DFT results

LDA predicts that a (100)-oriented Be2HgZn3S6 surface [C2] (5.6 Å slab) has an electron affinity (EA) of 3.95 eV.

TASK gives a (11-20)-oriented SrMg2As2 surface [P-3m1] (17.6 Å slab) an electron affinity (EA) of 1.68 eV.

GGA-PBEsol gives a (100)-oriented Sc2InGa2N5 surface [C2/m] (10.4 Å slab) an electron affinity (EA) of 4.40 eV.

HLE17 gives a (001)-oriented RbK2H2F surface [I4/mmm] (8.4 Å slab) an electron affinity (EA) of 0.89 eV.

HSE predicts that a (11-20)-oriented TbTlSe2 surface [R-3m] (6.2 Å slab) (remark: doubtful: this k-mesh is coarse for a metal) has an electron affinity (EA) of 3.06 eV.

MS0 predicts that a (001)-oriented Sc4CSn2 surface [I4/mmm] (14.8 Å slab) has an electron affinity (EA) of 3.53 eV.

r²SCAN predicts that a (10-10)-oriented Ca2PbBr6 surface [P-31m] (6.3 Å slab) has an electron affinity (EA) of 2.46 eV.

HSE gives a (001)-oriented BaAs2P surface [C2/m] (13.5 Å slab) an electron affinity (EA) of 3.14 eV.

r2SCAN+D3(BJ) gives a (001)-oriented Ba2Si surface [Pnma] (19.9 Å slab) an electron affinity (EA) of 1.78 eV.

GGA-PBEsol predicts that Te_Se in a sheet of Th2S2SeH2 (on 1 of 4 sublattice sites) has an electron affinity (EA) of 4.47 eV.

HSE gives the (110) surface of MgGeN2 [I-42d] (8.3 Å film) an electron affinity (EA) of 3.02 eV.

LDA predicts that a (001)-oriented BaNCOI surface [Pnma] (17.7 Å slab) has an electron affinity (EA) of 2.03 eV.

HSE gives a sheet of GeI2 [R-3m] (1 layer) an electron affinity (EA) of 3.48 eV.

GGA-PBEsol gives a (010)-oriented Y2ScIn3Se6 surface [C2/m] (18.0 Å slab) an electron affinity (EA) of 3.19 eV.

LDA predicts that a (100)-oriented CdHg2Zn2Te5 surface [I-4m2] (8.9 Å slab) has an electron affinity (EA) of 4.02 eV.

r²SCAN predicts that a (001)-oriented baryte-type CsMnO4 surface (7.9 Å slab) has an electron affinity (EA) of 5.01 eV.

PBEsol+D3 gives an atomically thin sheet of SiAs2 an electron affinity (EA) of 3.98 eV.

WC predicts that the (010) surface of Ga5NPAs3 [Imm2] (7.6 Å film) has an electron affinity (EA) of 4.51 eV.

HSE gives the (010) surface of Mn2TiS4 [Cm] (4.8 Å film) (remark: doubtful) an electron affinity (EA) of 5.21 eV.

HSE gives an atomically thin sheet of CaTlTeI (remark: doubtful) an electron affinity (EA) of 3.46 eV.

r²SCAN gives a (101)-oriented SrGaAlSe4 surface [P4/nbm] (9.6 Å slab) an electron affinity (EA) of 3.55 eV.

HISS predicts that a (010)-oriented ordered CdS0.75Se0.25 surface [Pmn21] (14.4 Å slab) has an electron affinity (EA) of 4.18 eV.

GGA-PBEsol gives the (001) surface of LaFeF6 [Fm-3m] (8.5 Å film) an electron affinity (EA) of 6.03 eV.

r2SCAN+rVV10 gives the (001) surface of FeSeS [P213] (8.3 Å film) an electron affinity (EA) of 4.34 eV.